Calculated properties

At the HSE06 hybrid DFT level, rhombohedral Nb<sub>2</sub>TiSi<sub>2</sub>C<sub>5</sub> (R3m, #160) (constrained to the HfNb<sub>2</sub>Si<sub>2</sub>C<sub>5</sub> lattice) shows a calculated band gap E<sub>g</sub> of 0.00 eV.
At the r2SCAN meta-GGA level, LiBa2NTe (P4/mmm) shows an average volume per atom of 27.7 Å^3/atom.
At the HSE06 hybrid DFT level, orthorhombic ordered Hf<sub>0.5</sub>Zr<sub>0.5</sub>Pd (Pmmm, #47) shows a transverse elastic wave velocity in the polycrystal of 1.695 km/s and a Θ<sub>D</sub> (elastic) of 215.9 K.
According to CAM-B3LYP, tetragonal Zr<sub>2</sub>N<sub>2</sub>O (I4/mmm, #139) has a calculated minimum direct energy gap of 6.096 eV.
According to HSE06 hybrid DFT, rhombohedral barium magnesium telluride (Ba<sub>4</sub>MgTe<sub>5</sub>) (R-3m, #166) has a calculated band gap E<sub>g</sub> of 2.15 eV.
According to PBEsol+SOC, monoclinic GdSbO<sub>4</sub> (P2/c, #13) (remark: doubtful) has a directionally averaged hole effective mass (harmonic mean) of 1.691 m₀.
At the DFT-LDA level, tetragonal barium platinum oxide (Ba<sub>3</sub>PtO<sub>4</sub>) (I4/mmm, #139) (+1% isotropic strain within the (001) plane) shows a lowest ω<sub>opt</sub>(Γ) (< 0 if imaginary) of 39.63 cm⁻¹.
At the WC level, orthorhombic platinum aluminum oxide (PtAlO<sub>4</sub>) (Cmmm, #65) shows a density of states within about 0.2 eV of the Fermi energy of 0.422 states/eV per atom.
At the PET-OMat-S (machine-learned potential) level, cubic ordered Ta<sub>0.5</sub>Nb<sub>0.5</sub>V<sub>2</sub> (F-43m, #216) (remark: without LO-TO splitting) shows a highest phonon wavenumber at q = 0 (without LO–TO splitting) of 346 cm⁻¹.
At the DFT-LDA level, CaMn2P2 (P-3m1) shows a ΔE<sub>f</sub> of -0.72 eV atom⁻¹.
At the PET-OMAD-S (machine-learned potential) level, monoclinic Sr<sub>2</sub>CN<sub>2</sub>Cl<sub>2</sub> (C2/m, #12) shows a ΔE<sub>f</sub> of -1.66 eV atom⁻¹.
At the r2SCAN meta-GGA level, SrCa3Ag (Pm-3m) shows an average volume per atom of 41.4 Å^3/atom.
According to HSE06 hybrid DFT, Ti6Al2O (Fm-3m) has a ΔE<sub>f</sub> of -0.90 eV atom⁻¹.
At the vdW-DF-C09 level, monoclinic zirconium nickel germanide (Zr<sub>2</sub>NiGe) (P2<sub>1</sub>/m, #11) shows a density of states within about 0.2 eV of the Fermi energy of 0.953 states/eV per atom.
According to r2SCAN meta-GGA, tetragonal Mn<sub>4</sub>Mg<sub>4</sub>SiGe<sub>3</sub> (I4mm, #107) has a calculated band gap E<sub>g</sub> of 0.00 eV.
According to r2SCAN+D3(BJ), orthorhombic ordered Cs<sub>0.5</sub>Rb<sub>0.5</sub>Te (Pmc2<sub>1</sub>, #26) has an ε<sub>∞</sub> (isotropic average) of 4.935 and an isotropically averaged refractive index n(λ → ∞) of 2.221.